Simulation summary

(001)-oriented beta-FeB surface (Pnma, No. 62), t_film = 4.0 Å; DFT (PBE); WF: 4.8 eV [lab value: FeB (Pnma): work function = 3.6 eV]
Sn2PtS3Se3 (Cm, No. 8); HSEsol; calculated band gap Eg: 1.0 eV
SiC3O8 (C2, No. 5); DFT (PBE) (remark: doubtful: it includes the strain energy of another functional's geometry); enthalpy of formation: -1.3 eV atom⁻¹
LiMgPdSn-type MnFeCoSi, neutral cobalt-on-silicon antisite (Co_{Si}), relative to the pure elements, supercell of 32 atoms; DFT (PBEsol) (remark: doubtful: it includes the strain energy of another functional's geometry); E_form: 2.0 eV